First-principles data

## substitutional copper (Cu_Ga) near the interface in an amorphous SiO2-on-InGaZnO4 stack, both layers amorphous, 2.8 Å into the a-InGaZnO4 from interface 1
HISS results
remark: one site in one model; a metastable level in HSE06; involves a charge at which the stack's own anions bond to each other
transition level above valence band of amorphous InGaZnO4 (+1/0): 1.73 eV

## SnS2 under PtSSe (Se-Pt-S from the bottom), AbC AcB-stacked bilayer, stacking written from the bottom layer up, anion sites capitalized, lattice mismatch fully accommodated by strain
rev-vdW-DF2 with spin-orbit coupling results
remark: not checked against measurements
valence band maximum relative to the vacuum above (at 0.41 of the way from Γ to K): -6.427 eV
share of the valence band maximum on layer 1 from the bottom: 2 %
share of the valence band maximum on layer 2 from the bottom: 98 %
conduction band minimum relative to the vacuum above (at M): -6.027 eV
share of the conduction band minimum on layer 1 from the bottom: 94 %
share of the conduction band minimum on layer 2 from the bottom: 6 %

## SiIN(CH3)2(ads) → SiN(CH3)2(ads) + I(ads) on tetragonal MoSi2(110) (Mo/Si termination)
rev-vdW-DF2 results
remark: this method missed its lab check; an adsorbate has partly split; the saddle has no imaginary mode on a rigid slab
activation barrier from the adsorbed reactant: 0.12 eV

## β-Si3N4(10-10) (4.5 NH2 nm⁻², 4.5 NH nm⁻²) covered with 0.8 nm⁻² of adsorbed HF, simulation cell with a 1.32 nm² cross-section parallel to the surface
r2SCAN+rVV10 results
remark: from a provisional projection
mean F-Si ICOHP (added F bonded to 1 Si): -8.14 eV
mean F-Si bond order ICOBI (added F bonded to 1 Si): 0.59

## clean (110)-oriented GaAs surface, C atom (bonded to 3 C) of intact adsorbed Pt(MeCp)Me3, at a coverage of 0.74/nm²
PBEsol ΔSCF on r2SCAN+rVV10 geometries results
remark: not checked against measurements; partly dissociated, with a bond stretched by over 18%
core-level C 1s binding-energy shift (relative to C bonded to 3 C and Pt in gaseous Pt(MeCp)Me3): -1.38 eV

## amorphous SiO2 slab bearing 4.1 OH per square nanometer of surface, band of the O-H stretch of hydrogen-bonded OH bonded to Si (one mode per cell) at the reacting site before the step O-H* + O-Ru(C5H5)* → (O)2Ru* + CpH (earlier: RuCp2 binds at O-H and loses Cp as CpH), cell covering 1.5 square nanometres
r2SCAN+rVV10 results
remark: one small patch, and a learned potential made the glass
mean length of the stretching bonds: 0.974 Å
Cartesian force constant between the bond's two atoms (along the bond): 43.2 eV/Å²
hydrogen-bond length from H to O: 1.78 Å

## beta-SiC, V_Si-B_Si complex, 3C polytype, charge -1, spin 1, about Cs symmetry, nucleus: B with 4 C at 1.66 to 1.79 Å, part of the defect, 4.96 Å from the atom with the most spin
r2SCAN on HSE06 geometries results
remark: the ground state is unsure; may be spin-contaminated
net spin on the atom (in its Voronoi cell): 0.011 electrons

## amorphous InGaO_x (In/Ga = 1/2), Ga atom (bonded to 6 O; 3.99 Å from the defect) at interstitial H (charge -1; as H on metal; nearest metals Ga at 1.5 Å, Ga at 1.9 Å, Ga at 2.8 Å, In at 3.0 Å and Ga at 3.1 Å)
r2SCAN results
remark: not checked against measurements; a learned potential made the glass; usually not the lowest form at this charge; without the cell's charged background, about 0.2 eV higher per unit of positive charge; with the core hole its sign may differ
initial-state Ga 1s binding-energy shift (relative to its element's mean in the defect-free film): -0.40 eV
initial-state Ga 1s binding-energy shift (relative to the same atom without the defect): -0.14 eV

## an O vacancy near the interface of amorphous Al2O3 on amorphous SiO2, 6.1 Å into the amorphous SiO2 from interface 1, total charge 0, reaction: among the atoms of Si-Si + HF, a step that breaks F-H and forms Si-H and Si-F
HSE06 + transition-state theory with a kT/h prefactor results
remark: one path at one site in one model; a more direct path may be much lower; may include a change elsewhere in the stack; not checked against measurements
log10 of the zero-point-corrected reverse rate per second (at 125 °C): -40.3
log10 of the zero-point-corrected reverse rate per second (at 400 °C): -18.3

## initial complex formed between PtF6 and CH3CH2OH in the gas phase before protolytic cleavage to Pt(CH3CH2O)F5 and HF, S = 1
PBE0-D3(BJ)//ωB97X-D3(BJ) results
remark: not checked against measurements; strong spin-orbit coupling is left out
enthalpy at 298 K relative to the separated reactants: -151.8 kJ/mol

## InP (F-43m), ordered alloy formed by replacing 1 out of every 8 P atoms with As, neutral In8P7As supercell, space group F-43m, uniaxial tension along [111], all other stress components relaxed
r2SCAN results
shortest In-P distance (among the unstrained crystal's neighbours, at the highest stress): 2.58 Å
longest In-P distance (among the unstrained crystal's neighbours, at the highest stress): 2.97 Å
shortest In-As distance (among the unstrained crystal's neighbours, at the highest stress): 2.65 Å
longest In-As distance (among the unstrained crystal's neighbours, at the highest stress): 2.95 Å

## monoclinic HfO2 (P21/c), Nb_Hf-Ca_Hf complex, charge 0, spin 1/2, about C1 symmetry, nucleus: Hf with 7 O at 2.04 to 2.25 Å, 3.79 Å from the atom with the most spin
HSE06 results
remark: this charge is never the stable one; the isotropic part lacks core polarization
isotropic ¹⁷⁷Hf hyperfine coupling a: -3.02 MHz
axial ¹⁷⁷Hf hyperfine coupling b (A∥ = a + 2b): 0.05 MHz